Computed values

formula & symmetry & case & experiment & functional & result \\
\hline
sulvanite Cu3NbSe4 & P-43m & - & - & HSE06 & cell volume per atom 23.6 Å³/atom \\
ordered In0.75Ga0.25P & P-43m & - & - & r²SCAN+rVV10 & largest longitudinal-mode acousto-optic figure of merit 41.17 10⁻¹⁵ s³/kg; highest value of the Brillouin figure n⁷p²/(ρv) 467 10⁻⁹ m² s/kg; pressure derivative of the average refractive index (dn/dP) -17.41 10⁻³ per GPa; maximum stress-optic constant C 23.07 per TPa \\
Rh3CuAl2 & P-3m1 & (10-10) surface & - & r2SCAN & WF 4.68 eV \\
Re4As6Se3 & R3m & - & - & r2SCAN & formation energy per atom -0.25 eV/atom \\
InS & P3m1 & - & InS (Pnnm): density = 5.18 g/cm³ & vdW-DF-cx & calculated density 4.08 g cm⁻³; energy relative to competing phases 151 meV atom⁻¹ \\
RbGdW2O8 & C2/c & - & - & harmonic phonons in HSE06 (as a correction to r²SCAN's, with PBEsol+U's Born charges) & per-axis RMS thermal displacement of O atoms at 298 K from HSE06 0.091 Å; O-projected mean phonon frequency ⟨ω⟩ from HSE06 466 cm^-1 \\
NiBSe3 & C2/m & - & - & r²SCAN+rVV10 & bulk modulus 49 GPa \\
CuCdAlTe3 & Cc & - & - & an independent-particle absorption spectrum (r²SCAN, shifted to HSE06's gap) & theoretical absorption onset relative to the band gap 0.13 eV; birefringence at a wavelength of 589 nm 0.128; index of refraction at 589 nm 3.19 \\
ordered ZrSn0.5Si1.5 & Pmmn & - & - & r2SCAN & magnetic moment per atom 0.00 μ_B/atom \\
Sr3GaN3 & P63/m & - & - & HSE06 & formation energy per atom -0.61 eV/atom \\
Ag2CdSiSe2S2 & C2 & - & - & r²SCAN+rVV10 & bulk modulus 56 GPa \\
BaYAgSe3 & Cmcm & - & - & r²SCAN+rVV10 & bulk modulus 51 GPa \\